Calculated properties

| crystal | space group | system | theory | remark | result |
|---|---|---|---|---|---|
| silicon | - | Al_Si–O_i, energetically preferred configuration in each charge state | r2SCAN | one charge would lose its carrier to a band | transition level ε(+1/-1) measured from the VBM -0.02 eV; pressure coefficient of the (+1/-1) charge transition level with respect to the valence band edge 23 meV/GPa; pressure coefficient of the energy separation from the (+1/-1) level up to the CBM -40 meV/GPa |
| the aqueous cleavage of the Si-Si bond of SiF2-Si on an edge of a ten-atom cage cut from silicon and capped with H, as on a (100) face (a cluster model of silicon) by OH⁻ | - | 3 further explicit waters, etchant at 1 mol/L, associative path | PBE0-D3(BJ)/SMD//B3LYP-D4 | this method missed its lab check; the change with temperature is unreliable; rough, as its top isn't a saddle | decadic logarithm of the Eyring–Polanyi rate per bond in s⁻¹ at 80 °C with etchant at 1 mol dm⁻³ 4.5 |
| zirconium trialuminide | I4/mmm, tetragonal | off-center F on the Al site, Al 4e site, D0_23 structure | RPBE | not checked against measurements | formation energy relative to the most stable F site in the extreme Al-rich limit, where a native defect has zero formation energy 2.22 eV; formation energy relative to the most stable F site in the extreme Zr-rich limit, where a native defect has zero formation energy 0.09 eV; formation energy above that of the most favorable F site, for chemical potentials at the middle of their allowed range 0.58 eV |
| gas-phase reaction GaH2(NEt2) → GaH3 + EtN=CHMe | - | - | transition-state theory on ωB97M(2)//PBE0-D3(BJ) | not checked against measurements | lg(k∞/s⁻¹) at T = 200 °C -3.0; lg(k∞/s⁻¹) at T = 300 °C -0.1; lg(k∞/s⁻¹) at T = 400 °C 1.9 |
| NiCl2* + Si* -> NiCl* + SiCl* step on the Si-terminated NiSi2(111) slab | - | - | RPBE//rev-vdW-DF2 | the path may rise further; the barrier may be too low, as DFT didn't follow the whole path; a lower minimum lies just before the saddle; only an estimate, as no saddle converged | activation barrier with respect to the separately adsorbed reactants 0.18 eV |
| elementary step *Al(CH3)2 + *RuCl4 → *Al(CH3)2Cl + *RuCl3 on the Ru(0001) surface | - | - | RPBE//rev-vdW-DF2 | this method puts whole depositions too far uphill | ΔE of reaction with adsorbates at infinite separation 0.45 eV |
| gaseous InBr2(CO) | - | name: dibromo(carbonyl)indium | ωB97M-V//ωB97X-D3(BJ) | not checked against measurements | EA_adiab 3.25 eV |
| solid Bi(OtBu)3 | - | P63 molecular crystal, primitive cell of 6 formula units | r²SCAN-D4//rev-vdW-DF2 | the same calculation in rev-vdW-DF2 missed its lab check on differences between like compounds | static sublimation energy without vibrational contributions 112.6 kJ mol⁻¹; solid-to-gas enthalpy change at 298 K 107.7 kJ mol⁻¹; ΔE_disp (D4 part of the static sublimation energy) 66.7 kJ mol⁻¹ |